Simulation summary

Task: estimate the r²SCAN result for vacancy-mediated migration of rhenium in MoC in No. 187 (substitutional on the Mo site, paired with V_Mo) (remark: this method missed its lab check; a structure wasn't relaxed in its final electronic state).
Answer: extrinsic diffusion activation energy (fixed vacancy concentration) 3.25 eV

Q: What does PBEsol on r2SCAN geometries give for vacancy-mediated migration of zirconium in WC in No. 187 (substitutional on the W site, paired with V_W) (remark: the same calculation in r2SCAN missed its lab check; may not be converged with the cell's size)?
A: The extrinsic diffusion activation energy (fixed vacancy concentration) is 3.34 eV.

Q: What does PBEsol on r2SCAN geometries give for vacancy-mediated migration of yttrium in HfC in No. 225 (substitutional on the Hf site, paired with V_Hf) (remark: the same calculation in r2SCAN missed its lab check; a lower path may be missing)?
A: The extrinsic diffusion activation energy (fixed vacancy concentration) is 4.38 eV.

Task: estimate the optB86b-vdW on r2SCAN geometries result for vacancy-mediated migration of rhenium in RuSi in No. 221 (substitutional on the Ru site, paired with V_Ru) (remark: the same calculation in r2SCAN missed its lab check).
Answer: extrinsic diffusion activation energy (fixed vacancy concentration) 4.28 eV

Q: What does RPBE on r2SCAN geometries give for vacancy-mediated migration of palladium in AlIr in No. 221 (substitutional on the Al site, paired with V_Al) (remark: the same calculation in r2SCAN missed its lab check; may not be converged with the cell's size)?
A: The extrinsic diffusion activation energy (fixed vacancy concentration) is 3.30 eV.

Q: What does optB86b-vdW on r2SCAN geometries give for vacancy-mediated migration of indium in TiB2 in No. 191 (substitutional on the Ti site, paired with V_Ti) (remark: the same calculation in r2SCAN missed its lab check; may not be converged with the cell's size)?
A: The extrinsic diffusion activation energy (fixed vacancy concentration) is 5.35 eV.

Q: What does RPBE on r2SCAN geometries give for vacancy-mediated migration of rhodium in Al3Nb in No. 139 (substitutional on the Al site, paired with V_Al) (remark: the same calculation in r2SCAN missed its lab check)?
A: The extrinsic diffusion activation energy (fixed vacancy concentration) is 1.89 eV.

Task: estimate the optB86b-vdW on r2SCAN geometries result for vacancy-mediated migration of bismuth in HfN in No. 225 (substitutional on the N site, paired with V_N) (remark: the same calculation in r2SCAN missed its lab check).
Answer: extrinsic diffusion activation energy (fixed vacancy concentration) 2.75 eV

Task: estimate the RPBE on r2SCAN geometries result for vacancy-mediated migration of magnesium in Al3Ni2 in No. 164 (substitutional on the Al site, paired with V_Al) (remark: the same calculation in r2SCAN missed its lab check; an upper bound).
Answer: extrinsic diffusion activation energy (fixed vacancy concentration) 0.65 eV

Task: estimate the optB86b-vdW on r2SCAN geometries result for Mg migration by the vacancy mechanism in W2C in P-31m (on W's site, paired with a vacancy of W) (remark: the same calculation in r2SCAN missed its lab check).
Answer: extrinsic diffusion activation energy (fixed vacancy concentration) 3.03 eV

Task: estimate the optB86b-vdW on r2SCAN geometries result for Hf migration by the vacancy mechanism in Ti2AlC in P63/mmc (on Al's site, paired with a vacancy of Al) (remark: the same calculation in r2SCAN missed its lab check; an upper bound).
Answer: extrinsic diffusion activation energy (fixed vacancy concentration) 0.93 eV

Q: What does optB86b-vdW on r2SCAN geometries give for vacancy-mediated migration of osmium in Nb2N in No. 162 (substitutional on the Nb site, paired with V_Nb) (remark: the same calculation in r2SCAN missed its lab check)?
A: The extrinsic diffusion activation energy (fixed vacancy concentration) is 2.59 eV.

Task: estimate the PBEsol on r2SCAN geometries result for vacancy-mediated migration of lanthanum in VN in No. 187 (on the V sublattice, in a pair with one V vacancy) (remark: the same calculation in r2SCAN missed its lab check; a structure wasn't relaxed in its final electronic state).
Answer: extrinsic diffusion activation energy (fixed vacancy concentration) 1.39 eV

Q: What does r²SCAN give for Bi migration by the vacancy mechanism in TiAl3 in I4/mmm (on Al's site, paired with a vacancy of Al) (remark: this method missed its lab check; an upper bound)?
A: The extrinsic diffusion activation energy (fixed vacancy concentration) is 0.61 eV.

Task: estimate the RPBE on r2SCAN geometries result for vacancy-mediated migration of rhenium in ZrB2 in No. 191 (substitutional on the Zr site, paired with V_Zr) (remark: the same calculation in r2SCAN missed its lab check; may not be converged with the cell's size).
Answer: extrinsic diffusion activation energy (fixed vacancy concentration) 4.86 eV

Task: estimate the optB86b-vdW on r2SCAN geometries result for vacancy-mediated migration of rhenium in AlNi in No. 221 (substitutional on the Ni site, paired with V_Ni) (remark: the same calculation in r2SCAN missed its lab check).
Answer: extrinsic diffusion activation energy (fixed vacancy concentration) 3.34 eV

Q: What does optB86b-vdW on r2SCAN geometries give for vacancy-mediated migration of gallium in Ta2N in No. 162 (substitutional on the Ta site, paired with V_Ta) (remark: the same calculation in r2SCAN missed its lab check)?
A: The extrinsic diffusion activation energy (fixed vacancy concentration) is 3.16 eV.

Task: estimate the PBEsol on r2SCAN geometries result for vacancy-mediated migration of beryllium in ZrSi2 in No. 63 (Si-site substitution with a V_Si partner, c < a < b setting) (remark: the same calculation in r2SCAN missed its lab check).
Answer: extrinsic diffusion activation energy (fixed vacancy concentration) 1.52 eV

Q: What does r²SCAN give for Ta migration by the vacancy mechanism in V2AlC in P63/mmc (on Al's site, paired with a vacancy of Al) (remark: this method missed its lab check)?
A: The extrinsic diffusion activation energy (fixed vacancy concentration) is 1.35 eV.

Task: estimate the r²SCAN result for vacancy-mediated migration of bismuth in TaN in No. 189 (substitutional on the Ta site, paired with V_Ta) (remark: this method missed its lab check; may not be converged with the cell's size).
Answer: extrinsic diffusion activation energy (fixed vacancy concentration) 4.87 eV

Q: What does optB86b-vdW on r2SCAN geometries give for vacancy-mediated migration of lithium in AlRh in No. 221 (substitutional on the Al site, paired with V_Al) (remark: the same calculation in r2SCAN missed its lab check; may not be converged with the cell's size)?
A: The extrinsic diffusion activation energy (fixed vacancy concentration) is 2.26 eV.

Task: estimate the optB86b-vdW on r2SCAN geometries result for vacancy-mediated migration of osmium in ZrC in No. 225 (substitutional on the Zr site, paired with V_Zr) (remark: the same calculation in r2SCAN missed its lab check; a lower path may be missing).
Answer: extrinsic diffusion activation energy (fixed vacancy concentration) 3.36 eV

Task: estimate the r²SCAN result for Hf migration by the vacancy mechanism in Ti2N in P42/mnm (on Ti's site, paired with a vacancy of Ti) (remark: this method missed its lab check).
Answer: extrinsic diffusion activation energy (fixed vacancy concentration) 2.28 eV

Task: estimate the RPBE on r2SCAN geometries result for vacancy-mediated migration of scandium in IrO2 in No. 136 (substitutional on the Ir site, paired with V_Ir) (remark: the same calculation in r2SCAN missed its lab check).
Answer: extrinsic diffusion activation energy (fixed vacancy concentration) 4.00 eV